Calculated properties

According to DFT-PBEsol, hafnium platinum silicide (HfPtSi2) [Pmc2_1, #26] has a calculated E_gap of 0.00 eV.